DFT results

1. KWSbO6 [Ima2, no. 46]: r²SCAN energy separation between the two highest valence bands 0.02 eV
2. potassium alanate [I4_1/a, no. 88]: r²SCAN energy separation between the two highest valence bands 0.36 eV
3. Cs3TeSe [P-6, no. 174]: r2SCAN+rVV10 energy separation between the two highest valence bands 0.01 eV
4. Fr2Rb3IO6 [C2/m]: r²SCAN energy separation between the two highest valence bands 0.00 eV
5. SiAsCl [R3m, no. 160]: r2SCAN+rVV10 energy separation between the two highest valence bands 0.00 eV
6. Cs3BiSb2O6 [P-3m1]: r²SCAN energy separation between the two highest valence bands 1.16 eV
7. Cs3Tb2DyTe6 [C2/m, no. 12]: r2SCAN+rVV10 energy separation between the two highest valence bands 0.00 eV
8. C8H5F3N2O [P-1, no. 2]: r2SCAN+rVV10 energy separation between the two highest valence bands 0.42 eV
9. Hf3Ni4Sb4 [I-42m, no. 121]: r²SCAN energy separation between the two highest valence bands 0.00 eV
10. TlNb(AsO4)2 [P-3m1, no. 164]: r²SCAN energy separation between the two highest valence bands 0.14 eV
11. KUTaO6 [Imma, no. 74]: r²SCAN energy separation between the two highest valence bands 0.00 eV
12. K2BaBe2H8 [R-3m]: r²SCAN energy separation between the two highest valence bands 0.27 eV
13. Ga4AsP3 [P-43m]: r²SCAN energy separation between the two highest valence bands 0.00 eV
14. Sr2PbBiP [P2_1/m, no. 11]: r2SCAN+rVV10 energy separation between the two highest valence bands 0.52 eV
15. CsTlSiSe2S [C2/m, no. 12]: r2SCAN+rVV10 energy separation between the two highest valence bands 0.04 eV
16. pyrochlore Lu2Ge2O7 [Fd-3m]: r²SCAN energy separation between the two highest valence bands 0.00 eV
17. Li4BeBr6 [Cc, no. 9]: r2SCAN+rVV10 energy separation between the two highest valence bands 0.00 eV
18. Th6IrCl15 [Im-3m, no. 229]: r2SCAN+rVV10 energy separation between the two highest valence bands 0.00 eV
19. calcium thioaluminate [Cccm, no. 66]: r²SCAN energy separation between the two highest valence bands 0.00 eV
20. C11H11F5O3S [P-1, no. 2]: r2SCAN+rVV10 energy separation between the two highest valence bands 0.29 eV
21. ZnAsF5 [C2/c]: r²SCAN energy separation between the two highest valence bands 0.28 eV
22. K4HfSe4 [P4_2/nmc, no. 137]: r2SCAN+rVV10 energy separation between the two highest valence bands 0.05 eV
23. Fr2PoBr2Cl4 [I4/mmm]: r2SCAN+rVV10 energy separation between the two highest valence bands 0.53 eV
24. ottemannite Sn2S3 [Pnma]: r2SCAN+rVV10 energy separation between the two highest valence bands 0.00 eV
25. LiBa4Bi3O12 [Im-3m, no. 229]: r²SCAN energy separation between the two highest valence bands 0.00 eV
26. CaMg3Ta2N6 [C2/m, no. 12]: r²SCAN energy separation between the two highest valence bands 0.15 eV
27. YAgOSe [P4/nmm, no. 129]: r²SCAN energy separation between the two highest valence bands 0.00 eV
28. thallium dihydrogen arsenate [I-42d, no. 122]: r²SCAN energy separation between the two highest valence bands 0.22 eV
29. NaGaTeSe [Cc, no. 9]: r2SCAN+rVV10 energy separation between the two highest valence bands 0.37 eV
30. KTeS3 [P-1, no. 2]: r2SCAN+rVV10 energy separation between the two highest valence bands 0.28 eV
31. strontium chromate [Cmcm, no. 63]: r²SCAN energy separation between the two highest valence bands 0.00 eV
32. AgVO3 [P21/m]: r²SCAN energy separation between the two highest valence bands 0.34 eV